transition-state theory on HSE06-D3(BJ)//r2SCAN+rVV10 predicts that the reaction Mo(CO)6 → MoC6O6* (in which its C bonds to the surface's O) on bare amorphous HfO₂ substrate (cell footprint 1.19 nm², gas pressure set to 10 Pa) (remark: r2SCAN+rVV10 missed its lab check on sticking probabilities; one patch of a glass that a learned potential made; the product can fall back, so it assumes a further step that takes 1 s) has a log10(r_net / s⁻¹) per site at 150 °C, competing reactions neglected of 1.6, a log10(r_net / s⁻¹) per site at 250 °C, competing reactions neglected of -1.4, a log10(r_net / s⁻¹) per site at 350 °C, competing reactions neglected of -3.5 and a log10(r_net / s⁻¹) per site at 450 °C, competing reactions neglected of -5.1. r2SCAN+rVV10 gives the reaction SiH(NMe2)3 → SiH(NMe2)2* + NMe2* (SiH(NMe2)3 = tris(dimethylamino)silane) at a full inhibitor layer of butanethiol (bound by BuSH → C4H9S* + ½ H2; 6.1 per nm²) on bare W(110) (1.48 nm² cell) (remark: not checked against measurements; from a constrained structure, not a true saddle) a ΔE‡ relative to the separated reactants of 9.02 eV, a ΔE‡ (from the adsorbed state) of 9.47 eV and a transition-state energy difference between the inhibited and uninhibited surfaces (inhibited − uninhibited, each at its best site) of 11.11 eV. transition-state theory on r2SCAN+rVV10 predicts that the reaction Mo(CO)2(NO)* + H2 → Mo(CO)(NO)(H2)* + CO on methylated amorphous SiO2 (a model of SiOCH), with 2.8 Si-CH3 and 1.4 OH per nm², carrying the product of O-H* + Mo(MeCp)(CO)2(NO) → O-Mo(CO)2(NO)* + MeCpH (cell footprint 1.45 nm², gas pressure set to 10 Pa) (remark: not checked against measurements; a lower path may exist; one patch of a glass that a learned potential made; the slab may have a lower form) has a log10(r_net / s⁻¹) per site at 150 °C, competing reactions neglected of -19.4, a log10(r_net / s⁻¹) per site at 250 °C, competing reactions neglected of -15.0, a log10(r_net / s⁻¹) per site at 350 °C, competing reactions neglected of -12.0 and a log10(r_net / s⁻¹) per site at 450 °C, competing reactions neglected of -9.8. RPBE//r2SCAN+rVV10 predicts that H2 adsorbed on a full inhibitor layer of diethyl sulfide (bound by Et2S → C2H5S* + C2H5*; 2.2 per nm²) on clean TiN (100) facet (1.78 nm² periodic slab model) (remark: r2SCAN+rVV10 missed its lab check on layers' densities and losses) has a molecular adsorption energy (negative if bound) of 0.34 eV. transition-state theory on rev-vdW-DF2//r2SCAN+rVV10 predicts that the reaction [C8H17S]* + HfCp(NMe2)3 → NMe2* + [C8H17S]Hf(C5H5)(NMe2)2 (HfCp(NMe2)3 = (cyclopentadienyl)tris(dimethylamido)hafnium) at a full inhibitor layer of 1-octanethiol (bound by OctSH → C8H17S* + ½ H2; 5.7 per nm²) on bare (0001) face of ruthenium (cell footprint 1.57 nm², gas pressure set to 10 Pa) (remark: not checked against measurements; from a constrained structure, not a true saddle; with estimated vibrations) has a log10 of the rate constant from the adsorbed state in s⁻¹ at 250 °C of -90.3.